{"compound": "cubic GaP", "system": "W dopant on a Ga site (WGa), charge state +1, 2 unpaired electrons", "method": "HSE06 hybrid DFT", "remark": "from a small supercell, whose images affect the defect strongly", "d_W–P (4 nearest P) [Å]": 2.36, "stretching force constant between tungsten and each of its 4 nearest phosphorus atoms [eV/Å²]": 11.1}